According to HISS, W_In near the a-HfO2/a-In3GaZn2O8 interface (at a depth of 0.7 Å in amorphous In3GaZn2O8 from interface 2, 6-fold coordinated by O) (remark: one site in one model; one charge is only metastable; the glass itself may hold the carrier; not converged with the cell's size) has a transition level above valence band of amorphous In3GaZn2O8 (+2/+1) of 3.23 eV.